{"formula": "1,3-CHD* → cyclo[CH2CHCHCHCHCH]* + H* on the Ru(10-11) surface", "case": "chd: 1,3-cyclohexadiene", "xc": "RPBE//rev-vdW-DF2", "remark": "not checked against measurements", "reaction energy at infinite separation of the adsorbed species [eV]": -0.65}